First-principles data

r2SCAN+rVV10 gives Cu4TeS3 (Pmn21) a crystallographic density D_x of 5.33 g/cc, a formation energy with respect to competing phases of 40 meV/atom, a cohesive energy of 3.72 eV/atom and a DOS at the Fermi level of 0.68 per eV per atom.
r2SCAN meta-GGA predicts that tetragonal Ba-Pt-Sn compound BaPt2Sn2 (P4/nmm, #129) has a crystallographic density D_x of 10.46 g/cc, a formation energy with respect to competing phases of 11 meV/atom, a cohesive energy of 4.84 eV/atom and a DOS at the Fermi level of 0.47 per eV per atom.
r2SCAN meta-GGA predicts that monoclinic Ga3SiCN3 (Pm, #6) has a crystallographic density D_x of 5.48 g/cc, a formation energy with respect to competing phases of 52 meV/atom and a cohesive energy of 4.99 eV/atom.
r2SCAN meta-GGA gives monoclinic LiAg3O4 (lithium silver oxide) (P2/m, #10) a crystallographic density D_x of 6.72 g/cc, a formation energy with respect to competing phases of 56 meV/atom, a cohesive energy of 3.16 eV/atom and a DOS at the Fermi level of 0.33 per eV per atom.
r2SCAN meta-GGA gives cubic Ta-Zn compound Ta3Zn (Fm-3m, #225) a crystallographic density D_x of 14.78 g/cc, a formation energy with respect to competing phases of 219 meV/atom, a cohesive energy of 6.19 eV/atom and a DOS at the Fermi level of 0.90 per eV per atom.
r2SCAN+D4 predicts that LaAsTe (Pnma) has a crystallographic density D_x of 6.62 g/cc and a formation energy with respect to competing phases of -52 meV/atom.
r2SCAN meta-GGA predicts that orthorhombic BaZnOS (Cmcm, #63) has a crystallographic density D_x of 5.33 g/cc, a formation energy with respect to competing phases of -22 meV/atom and a cohesive energy of 4.38 eV/atom.
r2SCAN+rVV10 gives orthorhombic Na2SiS3 (Cmc21, #36) a crystallographic density D_x of 2.01 g/cc, a formation energy with respect to competing phases of 38 meV/atom and a cohesive energy of 3.87 eV/atom.
r2SCAN+U predicts that calcite-type CrBO3 has a crystallographic density D_x of 4.24 g/cc and a formation energy with respect to competing phases of -46 meV/atom.
r2SCAN+U gives monoclinic Cu2NiGeO5 (C2/m, #12) a crystallographic density D_x of 5.31 g/cc and a formation energy with respect to competing phases of 44 meV/atom.
r2SCAN meta-GGA gives Sr2BeO3 (Cmce) a crystallographic density D_x of 4.85 g/cc, a formation energy with respect to competing phases of 15 meV/atom and a cohesive energy of 5.62 eV/atom.
r2SCAN meta-GGA predicts that CeMg2Si2-type BaPd2As2 has a crystallographic density D_x of 7.45 g/cc, a formation energy with respect to competing phases of -13 meV/atom, a cohesive energy of 4.05 eV/atom and a DOS at the Fermi level of 0.25 per eV per atom.
r2SCAN meta-GGA predicts that hexagonal BaAl(BO3)F2 (P-62c, #190) has a crystallographic density D_x of 4.47 g/cc, a formation energy with respect to competing phases of -21 meV/atom and a cohesive energy of 6.21 eV/atom.
r2SCAN meta-GGA gives tetragonal MgCdTe2 (magnesium cadmium telluride) (P-4m2, #115) a crystallographic density D_x of 4.72 g/cc, a formation energy with respect to competing phases of 3 meV/atom and a cohesive energy of 2.64 eV/atom.
r2SCAN+rVV10 predicts that chalcopyrite ZnSnAs2 (I-42d) has a crystallographic density D_x of 5.55 g/cc, a formation energy with respect to competing phases of -96 meV/atom and a cohesive energy of 3.05 eV/atom. Experimentally, ZnSnAs2 (I-42d) has a density of 5.53 g/cm³ (298 K, pycnometry).
r2SCAN meta-GGA gives tetragonal NdVO4 (neodymium vanadium oxide) (I41/amd, #141) a crystallographic density D_x of 4.93 g/cc and a formation energy with respect to competing phases of -251 meV/atom.
r2SCAN+rVV10 gives cubic NaSn4S8 (sodium tin sulfide) (F-43m, #216) a crystallographic density D_x of 4.06 g/cc, a formation energy with respect to competing phases of 71 meV/atom, a cohesive energy of 3.62 eV/atom and a DOS at the Fermi level of 0.25 per eV per atom.
r2SCAN+rVV10 gives cubic RuTeSe (P213, #198) a crystallographic density D_x of 8.61 g/cc, a formation energy with respect to competing phases of 12 meV/atom and a cohesive energy of 4.44 eV/atom.
r2SCAN meta-GGA gives Sc5Re2C7 (Cmmm) a crystallographic density D_x of 6.63 g/cc, a formation energy with respect to competing phases of -82 meV/atom, a cohesive energy of 6.93 eV/atom and a DOS at the Fermi level of 0.18 per eV per atom.
revTPSS predicts that monoclinic Ca-Ag-Zn compound Ca3AgZn (P21/m, #11) has a crystallographic density D_x of 3.41 g/cc and a DOS at the Fermi level of 0.65 per eV per atom.
r2SCAN meta-GGA predicts that tetragonal BaO2 (I4/mmm, #139) has a crystallographic density D_x of 5.65 g/cc, a formation energy with respect to competing phases of -208 meV/atom and a cohesive energy of 4.66 eV/atom. In the lab, it shows a density of 5.43 g/cm³ (tetragonal).
r2SCAN+rVV10 gives cubic TiSe2 (titanium selenide) (Fd-3m, #227) a crystallographic density D_x of 5.16 g/cc, a formation energy with respect to competing phases of 20 meV/atom, a cohesive energy of 4.72 eV/atom and a DOS at the Fermi level of 0.05 per eV per atom. In experiments on TiSe2 (P-3m1), the cohesive energy is 4.49 eV per atom (heats of formation). In experiments on TiSe2 (hexagonal, P-3m1), the density is 5.26 g/cm³.
r2SCAN meta-GGA gives inverse spinel NiFe2O4 (Imma) a crystallographic density D_x of 5.44 g/cc, a formation energy with respect to competing phases of -42 meV/atom and a cohesive energy of 5.19 eV/atom. When NiFe2O4 (inverse spinel, Fd-3m) is measured, the density is 5.33 g/cm³ (powder).
r2SCAN meta-GGA gives tetragonal Mn-Fe-Ga compound MnFeGa2 (P4/mmm, #123) a crystallographic density D_x of 7.74 g/cc, a formation energy with respect to competing phases of -2 meV/atom, a cohesive energy of 3.58 eV/atom and a DOS at the Fermi level of 0.44 per eV per atom.